Calculated properties

Calculations on a C atom (in C2H3O2; bonded to 3 H and C) of reacted acetic acid (split into C2H3O2 (on Sn) and H (on O)) on bare SnO2 rutile (110) surface (adsorbate coverage of 0.78 per nm²) with HSE06 ΔSCF on r2SCAN+rVV10 geometries (remark: not checked against measurements; other products may be lower) yield a core-level C 1s binding-energy shift (relative to C bonded to 3 H and C in gaseous AcOH) of -0.04 eV.
With DFT-HSE06, we obtain for the Be_Ga–Ge_Ga complex in monoclinic Ga2O3 (energetically preferred configuration in each charge state) (remark: the supercell may bias an open shell's anisotropy; not checked against measurements) a transition level above the valence band top at a hydrostatic volume change of -1.5% (+1/0) of 0.836 eV, a transition level above the valence band top at a hydrostatic volume change of +1.5% (+1/0) of 0.877 eV, a transition level above the valence band top at -2% biaxial strain in the (001) plane (+1/0) of 0.900 eV, a transition level above the valence band top at +2% biaxial strain in the (001) plane (+1/0) of 0.723 eV, a transition level above the valence band top at -1% strain under uniaxial stress along [100] (+1/0) of 0.869 eV and a transition level above the valence band top at +1% strain under uniaxial stress along [100] (+1/0) of 0.841 eV.
With RPBE-D3//r2SCAN+rVV10, we obtain for aniline adsorbed on α-cristobalite SiO2(101) with 4.9 NH2 per nm² (coverage 0.61 × 10¹⁴ cm⁻², molecular state) (remark: not checked against measurements; the surface is metastable, as it has a lower form) an adsorption energy (negative if bound) of -0.74 eV.
Calculations on the reaction Ti-O + H2S → Ti-SH + H-O of one molecule with one Ti-O bond in non-crystalline TiO2 (at one 2.08 Å bond picked for a low transition state and for a low product, with the attacked Ti bonded to 5 O, and the leaving O to 2 Ti at an angle of 143° to the bond, before the molecule comes) with r2SCAN+rVV10 (remark: a learned potential made the glass) yield a Bader charge of the attacked Ti of 2.32 e and a Bader charge of the leaving O of -1.04 e.